Computed values

Q: What does hybrid DFT (HSE06) give for a (100) film of Sr2RhCuO6 (about 10 Å thick, with C for the outermost O) (remark: doubtful: the k-points may have missed a band edge, or a crossing of bands)?
A: The computed band-gap energy is 0.4 eV.